First-principles data

## the gas-phase silylation MoH2Cp2 + SiHCl3 → MoH(SiCl3)Cp2 + H2
ωB97X-D3(BJ) results
r(Mo–Si) for the bond formed in the first product: 2.45 Å
Mayer's bond order for the new molybdenum-silicon bond in the first-listed product: 0.93
net atomic charge of Mo in the first product by Hirshfeld partitioning: 0.32 e
length of the new H-H bond in the second product: 0.76 Å
Mayer bond order of the new H-H bond in the second product: 1.00